Crystal  Space group  Method  Remark  Result
Mo1 Se6 V2  P6₃/mmc  r2SCAN+rVV10  -  signed distance to the hull of all other phases (positive above) 4 meV per atom; cohesive energy per atom 4.38 eV/atom
Au1 F3 Mn1  P1  r2SCAN+U  -  signed distance to the hull of all other phases (positive above) 49 meV per atom; DOS at the Fermi level 0.12 per eV per atom
FeGa3O6  P-6m2  r2SCAN+rVV10  -  signed distance to the hull of all other phases (positive above) 101 meV per atom
ThCuAsSe  P21/c  DFT (r2SCAN)  -  signed distance to the hull of all other phases (positive above) 32 meV per atom
BaRuF5  P21/c  DFT (r2SCAN)  -  signed distance to the hull of all other phases (positive above) 34 meV per atom
Ir2 O7 Si1  P2  r2SCAN+rVV10  -  signed distance to the hull of all other phases (positive above) 77 meV per atom; cohesive energy per atom 5.43 eV/atom; DOS at the Fermi level 0.35 per eV per atom
Cl2 Cs2 I4 Te1  C2/m  DFT (r2SCAN)  -  signed distance to the hull of all other phases (positive above) 13 meV per atom
B1 Pd1 Sc1  Cmcm  DFT (r2SCAN)  -  signed distance to the hull of all other phases (positive above) 79 meV per atom; DOS at the Fermi level 0.44 per eV per atom
Mo3PN4  R3m  r2SCAN+rVV10  -  signed distance to the hull of all other phases (positive above) -1 meV per atom; cohesive energy per atom 5.73 eV/atom; DOS at the Fermi level 0.17 per eV per atom
Au1 F6 Li2  P4₂/mnm  DFT (r2SCAN)  -  signed distance to the hull of all other phases (positive above) 44 meV per atom
Co8 Fe7 Sb1  Pm-3m  DFT (r2SCAN)  with spin-orbit coupling  signed distance to the hull of all other phases (positive above) 61 meV per atom
Ru2 Si1 Ti2  P6₃/mmc  DFT (r2SCAN)  -  signed distance to the hull of all other phases (positive above) 69 meV per atom; cohesive energy per atom 6.15 eV/atom